First-principles data

| Crystal | Symmetry | Case | Functional | Remark | Result |
|---|---|---|---|---|---|
| Sr2ThAg2S5 | C2/m | - | DFT-PBEsol | - | lowest Γ-point phonon frequency excluding acoustic modes (imaginary reported as negative) 48.41 cm⁻¹; relative permittivity ε_r (electronic contribution, averaged over directions) 6.770; orientationally averaged refractive index in the long-wavelength limit 2.602 |
| MgYAl4 | Immm | - | LDA (VWN) | - | calculated energy band gap 0.00 eV |
| Ca2Mn2Rh2As3P | C2 | - | PET-OMat-S (machine-learned potential) | - | cell volume per atom 17.2 Å³ per atom |
| RbLuIn2I6 | R3 | - | DFT-HSE06 | - | cell volume per atom 48.9 Å³ per atom |
| PtTiNb2S8 | P3m1 | +2.4% equibiaxial strain in (0001), other strain components zero | HSE12s+SOC | - | mean density of states in a window of roughly ±0.4 eV centred on E_F 0.336 states/eV per atom |
| La3YO6 | P3m1 | - | DFT (LDA) | - | calculated energy band gap 3.78 eV |
| Mo4N3 | I4/mmm | - | HISS | without LO-TO splitting | highest-frequency Γ mode without LO–TO splitting 627 cm⁻¹ |
| Zr2Ti2Se3S5 | Cm | - | rVV10 | doubtful: the cell and its end members may not have kept one structure | ZrTiS4–ZrTiSe4 mixing energy (P2/m endmembers as reference) 6.949 meV per atom |
| Hf2Ti2SSe7 | P3m1 | - | rVV10 | - | cell volume per atom 23.8 Å³ per atom |
| hcp gold | - | -1% strain applied along the [11-20] axis | DFT (LDA) | - | mean density of states in a window of roughly ±0.2 eV centred on E_F 0.283 states/eV per atom; Fermi velocity averaged over the Fermi surface 13.53 10⁵ m/s |
| Ga3Al2N4Sb | R3m | - | DFT-r2SCAN | - | ρ_calc 5.173 g/cc; mean nearest-neighbour distance 1.997 angstrom; a-axis lattice constant 3.134 angstrom; cell parameter along the c axis 49.91 angstrom; average of the 4 shortest interatomic distances from the N site 1.923 angstrom |
| Y2CuIn | Fm-3m | - | DFT-PBEsol | without LO-TO splitting | highest-frequency Γ mode without LO–TO splitting 154 cm⁻¹ |